First-principles data

At the r2SCAN+rVV10 level, orthorhombic Ca3YSb2 [#71] shows a density of states at the Fermi level of 0.45 per eV per atom. At the r2SCAN+rVV10 level, tetragonal BiSn4Te5 [#87] shows a density of states at the Fermi level of 0.47 per eV per atom. According to r2SCAN, Nb2BeGe [P21/m] has a density of states at the Fermi level of 0.22 per eV per atom. At the r2SCAN level, monoclinic Zr2AgIn2 [#12] shows a density of states at the Fermi level of 0.57 per eV per atom. At the r2SCAN level, orthorhombic WAlGe [#22] shows a density of states at the Fermi level of 0.42 per eV per atom. At the r2SCAN level, AuHf3N2 [P63/mmc] shows a density of states at the Fermi level of 0.55 per eV per atom. At the r2SCAN level, cubic Ba2PdInO6 [#225] shows a density of states at the Fermi level of 0.60 per eV per atom. According to r2SCAN, tetragonal Cu2IrIn [#123] has a density of states at the Fermi level of 0.28 per eV per atom. According to r2SCAN, rhombohedral Sc4NiPt2Ag [#166] has a density of states at the Fermi level of 0.59 per eV per atom. According to r2SCAN, monoclinic Ba3Ag4Al2 [#12] has a density of states at the Fermi level of 0.51 per eV per atom. According to r2SCAN, monoclinic Ti4Au3Al2 [#12] has a density of states at the Fermi level of 0.55 per eV per atom. At the r2SCAN level, Y3Co4Ge4 [I-43m] shows a density of states at the Fermi level of 0.38 per eV per atom. At the r2SCAN+rVV10 level, orthorhombic Ca6SbSe4 [#63] shows a density of states at the Fermi level of 0.035 per eV per atom. At the r2SCAN level, monoclinic Ti8ZnBi2 [#12] shows a density of states at the Fermi level of 0.52 per eV per atom. According to r2SCAN, Ag2CuIn [I-4m2] has a density of states at the Fermi level of 0.27 per eV per atom. According to r2SCAN, orthorhombic LaNi5Cu7 [#44] has a density of states at the Fermi level of 0.58 per eV per atom. At the r2SCAN level, tetragonal Pt12ZnSb3 [#123] shows a density of states at the Fermi level of 0.41 per eV per atom. At the r2SCAN level, monoclinic NiRh3Ge4 [#6] shows a density of states at the Fermi level of 0.30 per eV per atom. According to r2SCAN, orthorhombic LaScCu3 [#63] has a density of states at the Fermi level of 0.82 per eV per atom. At the r2SCAN level, tetragonal Zr6RhPt [#139] shows a density of states at the Fermi level of 0.77 per eV per atom. According to r2SCAN, orthorhombic YAlB4 [#65] has a density of states at the Fermi level of 0.12 per eV per atom. At the r2SCAN level, monoclinic La6Ru3Au [#11] shows a density of states at the Fermi level of 0.64 per eV per atom. According to r2SCAN+rVV10, monoclinic La6S5 [#12] has a density of states at the Fermi level of 0.57 per eV per atom. At the r2SCAN level, Zr3SiN [Cmcm] shows a density of states at the Fermi level of 0.43 per eV per atom.